Simulation summary

[r²SCAN+rVV10] a-Hf20.2Al12.8Zr2.5O64.5 (remark: a learned potential made the glass; this method failed its lab check; its conductivities tend to be low): Allen-Feldman thermal conductivity at 300 K = 0.877 W/(m·K), thermal diffusivity coefficient at 300 K = 0.349 mm²/s
[r2SCAN meta-GGA] iron-tungsten-boron metallic glass (71 at.% Fe, 15 at.% W and 14 at.% B) (remark: a learned potential made the glass): mass density ρ_m = 9.82 g cm⁻³
[r²SCAN+rVV10] a-Al30.1Mg12.3O57.5 (remark: a learned potential made the glass; this method failed its lab check; its conductivities tend to be low): Allen-Feldman thermal conductivity at 300 K = 1.53 W/(m·K), thermal diffusivity coefficient at 300 K = 0.605 mm²/s
[r²SCAN+rVV10] amorphous Hf54La46 oxynitride with 33% N (remark: a learned potential made the glass): Cahill-Pohl lower limit to the thermal conductivity at 300 K = 0.73 W/(m·K), high-temperature amorphous limit of thermal conductivity (Cahill–Pohl) = 0.78 W/(m·K), longitudinal sound velocity = 4.33 km/s, S-wave velocity = 2.20 km/s
[HSE06 hybrid DFT] amorphous SrTiO3, Sr vacancy, mean over sites (remark: this method failed its lab check; a learned potential made the glass): effective U for charge state -1 = -0.67 eV
[r²SCAN+rVV10] a-Si26.7Ba7.6Y3.8O51.9N9.9 (remark: a learned potential made the glass): isochoric specific heat capacity from harmonic phonons at 500 K = 0.656 J g⁻¹ K⁻¹, isochoric specific heat capacity from harmonic phonons at 600 K = 0.693 J g⁻¹ K⁻¹
[r2SCAN meta-GGA] molybdenum-aluminum-yttrium-zirconium metallic glass (40 at.% Mo, 23 at.% Al, 20 at.% Y and 17 at.% Zr) (remark: a learned potential made the glass): ρ (Kubo-Greenwood, 300 K) = 180 uOhm cm
[HSE06 hybrid DFT] amorphous Ga2O3, Li on Ga's site (remark: this method missed its lab check; a learned potential made the glass): standard deviation over sites of the vertical charge transition level above the VBM, charge -1 to -2 = 0.34 eV
[r²SCAN+rVV10] a-Al24.3Zr9.4Mg5.5O60.8 (remark: a learned potential made the glass): mean Born charge of Al = 2.82 e, mean Born charge of Mg = 2.08 e, mean Born charge of O = -2.02 e, mean Born charge of Zr = 4.59 e
[r2SCAN meta-GGA] tungsten-silicon metallic glass (64 at.% W and 36 at.% Si) (remark: a learned potential made the glass; this method failed its lab check): κ_tot(300 K) = 4.36 W/(m·K), κ_e at 300 K = 3.89 W/(m·K), κ_lat at T = 300 K = 0.48 W/(m·K)
[r²SCAN+rVV10] a-Al28.1Hf7.7Y2.7O61.5 (remark: a learned potential made the glass; this method failed its lab check; its conductivities tend to be low): κ_AF at 600 K = 1.30 W/(m·K)
[r2SCAN meta-GGA] a-Al23.9Zr10.1Si3.4O62.7 (remark: a learned potential made the glass): DC dielectric constant = 11.901
[r²SCAN+rVV10] a-Ta16.6Ga8.3Ti7O68.1 (remark: a learned potential made the glass): mean Born charge of Ga = 3.36 e, mean Born charge of O = -2.39 e, mean Born charge of Ta = 6.07 e, mean Born charge of Ti = 4.89 e
[r²SCAN+rVV10] amorphous Si62H24N7O7 at 2.115 g/cm³ (remark: a learned potential made the glass; the alloy has partly unmixed; this method failed its lab check; its conductivities tend to be low): κ_AF at 600 K = 0.606 W/(m·K)
[r²SCAN+rVV10] amorphous C35Si31H18N16 at 2.638 g/cm³ (remark: a learned potential made the glass): P = 2.6 GPa
[r2SCAN meta-GGA] a-Zr15.6Ta8.1Si5.2Y3.6O67.4 (remark: a learned potential made the glass): DC dielectric constant = 18.062